LDA run on cubic FeNi in Fd-3m, #227 (remark: doubtful: it includes the strain energy of another functional's geometry) finished: total energy with respect to the R-3m-ordered phase = 17.25 meV atom⁻¹